First-principles data

* spinel cobalt(II) orthosilicate, +1% strain applied along the [001] axis: DFT-PBE theoretical band-gap energy 0.00 eV
* cadmium zinc sulfide CdZn$_{2}$S$_{3}$ (R3), -2% isotropic strain within the (0001) plane: PBE+D3 theoretical band-gap energy 1.52 eV
* B2AsSb (P-4m2), +2% biaxial strain in the (001) plane, other dimensions held: DFT-HSE06 theoretical band-gap energy 1.38 eV
* VNbS4 (Pmma): BLYP theoretical band-gap energy 0.00 eV
* Hf$_{2}$Pb$_{3}$C$_{3}$Sn$_{2}$ (R3m), at p = 2 GPa: DFT (LDA) theoretical band-gap energy 0.00 eV
* GaAlN2 (P4/mmm), -3% uniaxial strain along [001], other dimensions held: DFT (LDA) theoretical band-gap energy 1.40 eV
* ZrSi$_{4}$C$_{5}$ (R3m): DFT-HSE06 theoretical band-gap energy 1.30 eV
* cadmoselite (cadmium selenide): revPBE theoretical band-gap energy 0.61 eV; vs expt.: band gap = 1.7 eV (300 K)
* titanium chromium carbide TiCrC (P3m1): optB88-vdW theoretical band-gap energy 0.00 eV
* magnesium cadmium mercury sulfide MgCdHg$_{2}$S$_{4}$ (Pmm2), in the unit cell of MgCdHg$_{2}$Se$_{4}$: HSE06@PBE theoretical band-gap energy 1.28 eV
* CdSiS$_{3}$, sheet: rev-vdW-DF2 theoretical band-gap energy 0.00 eV
* Ta3C2 (P63/mmc): DFT-PBE theoretical band-gap energy 0.00 eV
* Co3NiSi8 (I4/mmm), +0.75% biaxial strain in the (001) plane: DFT-PBEsol theoretical band-gap energy 0.00 eV
* HfTiO$_{4}$ (hafnium titanate) (Pmmm), -0.75% strain applied along the [010] axis: PBE0 theoretical band-gap energy 4.16 eV; vs expt.: HfTiO4 (orthorhombic, Pbcn): optical gap = 3.42 eV (film, annealed, indirect allowed transition, XPS Hf:Ti 0.38:0.62, optical absorption)
* pyrochlore bismuth pyrostannate, at p = 4.5 GPa: DFT-PBEsol theoretical band-gap energy 2.65 eV; vs expt.: Bi2Sn2O7 (phase not stated) at ambient pressure: optical gap = 2.79 eV (powder, direct-transition Tauc plot, UV-vis diffuse reflectance)
* tungsten tin sulfide W$_{2}$SnS$_{6}$ (P3m1), +4.5% shear, axes [1$\bar{1}$00] and [11$\bar{2}$0]: PBE+D3(BJ) theoretical band-gap energy 0.00 eV